DFT results

* wurtzite GaN (space group P63mc, hexagonal), pair made of a Ga vacancy and F at an interstitial site (V_Ga–F_i), charge +1, spin 3/2, about C3v symmetry, nucleus: Ga with 4 N at 1.94 to 1.96 Å, 4.71 Å from the atom with the most spin, mean of 6 alike: DD-PBE0 on HSE06 geometries (remark: a state with opposed spins is lower; the ground state is unsure) ⁶⁹Ga quadrupole coupling constant 2.35 MHz, net spin within the atom's Voronoi cell 0.003 electrons
* β-Ga2O3 (space group C2/m, monoclinic), substitutional Ni on the Ga site (NiGa), charge -1, spin 1, on the Ga site with 6 O at a mean 2.00 Å, about Cs symmetry, nucleus: Ga with 6 O at 1.95 to 2.09 Å, 3.06 Å from the atom with the most spin, mean of 2 alike: DD-PBE0 on HSE06 geometries ⁶⁹Ga quadrupole coupling constant 12.5 MHz, net spin within the atom's Voronoi cell -0.001 electrons